Sr2BiSbO2S3 (space group P-1), P-1 order with 80% unlike pairs by DFT-PBEsol (remark: doubtful: it relaxed to a cell whose proportions differ from the given one's by over 8%) -> electron effective mass 0.38 electron masses
TaV7 (space group #139), +3% shear, axes [001] and [100] by hybrid DFT (HSE06) -> density of states within about 0.2 eV of the Fermi level 1.255 states/eV per atom
HfIr5Sn4 (space group #123) by PET-OMat-S (machine-learned potential) -> elastic constant C44 11.17 GPa, Poisson's ratio (Hill average) 0.432, longitudinal speed of sound in a polycrystal 3.615 km/s, transverse speed of sound in a polycrystal 1.247 km/s, elastic Debye temperature 162.1 K
C22H19NOSe (space group #1) by MACE-MPA-0+D3(BJ) (machine-learned potential) -> lowest optical phonon at the zone centre (negative if imaginary) 33.60 cm⁻¹
LuGaO3 (space group #194) by DFT-PBEsol -> volume 11.9 Å³ per atom
PtSSe (space group P3m1), at 1.5 GPa by optB88-vdW -> density of states within about 0.4 eV of the Fermi level 0.229 states/eV per atom
HfZr2N (space group Immm), -1.5% biaxial strain in the (001) plane by DFT (r2SCAN) -> density of states within about 0.2 eV of the Fermi level 0.505 states/eV per atom, mean Fermi velocity 3.960 10⁵ m/s, energy relative to the unstrained cell 9.321 meV/atom, mean in-plane stress, positive in tension -5.491 GPa
Nb5MoSn2 (space group #115), -3% biaxial strain parallel to (001), zero out-of-plane strain by DFT (r2SCAN) -> density of states within about 0.2 eV of the Fermi level 0.837 states/eV per atom, energy relative to the unstrained cell 48.64 meV/atom, mean in-plane stress, positive in tension -15.09 GPa
FeNiCu2 (space group #119) by hybrid DFT (HSE06) (remark: doubtful: it includes the strain energy of another functional's geometry) -> formation energy 0.06 eV per atom
Mo4TiSTe9 (space group #8) by HISS -> density of states within about 0.4 eV of the Fermi level 0.177 states/eV per atom
tetragonal SrWO4, +1.5% shear, axes [001] and [100] by hybrid DFT (HSE06) -> calculated band gap 5.95 eV
Mo8Cr (space group #139), +2% equibiaxial strain in (001) by MGGAC -> calculated band gap 0.00 eV
C18H10Te4 (space group #2), P = 3 GPa by r²SCAN+D3(BJ) -> lowest optical phonon at the zone centre (negative if imaginary) 44.74 cm⁻¹
Al2Si2O7 (space group #11) by DFT-PBEsol -> hole mass (harmonic mean over directions) 1.892 m_e
C8H24N6NiO4 (space group P-1) by mBEEF (remark: doubtful) -> electron effective mass 7.52 electron masses
Sn3Ge5Se8 (space group Cm), Cm order with 25% unlike pairs by r²SCAN+rVV10 -> energy relative to the Cm order with 75% unlike pairs 4.297 meV/atom